{"formula": "CN", "sg": "Pnnm", "case": "at 8 GPa", "xc": "TASK", "hole effective mass m_h* harmonically averaged over directions [m0]": 0.547}